Calculated properties

At the r²SCAN level, vanadium molybdenum sulfide (VMo2S4) (space group C2/m) (remark: has imaginary modes) shows a lowest phonon frequency ω_min (imaginary shown as negative) of -116 cm-1. At the r²SCAN level, CuNb2O6 (space group C2/m) (remark: has imaginary modes) shows a lowest phonon frequency ω_min (imaginary shown as negative) of -119 cm-1, a high-frequency edge of the phonon DOS of 890 cm-1 and a maximum ω_LO(Γ) of 887 cm-1.